Computed values

Ir(111), with a quarter layer of O in fcc hollows (2×2), surface Ir atom (bonded to 2 H, O and 9 Ir, and to C of the adsorbate; 0.9 Å below the adsorbate-free surface's top heavy atom) beside reacted Ta(NMe2)5 (split into C10H28N5Ta (on Ir and O) and 2 × H (on Ir)), coverage 0.98 per nm² by r2SCAN+rVV10 (remark: other products may be lower) → bond length Ir-H 1.80 Å, bond length Ir-O 2.10 Å, shortest bond length Ir-Ir 2.70 Å, longest bond length Ir-Ir 3.10 Å, bond length Ir-C (to the adsorbate) 2.09 Å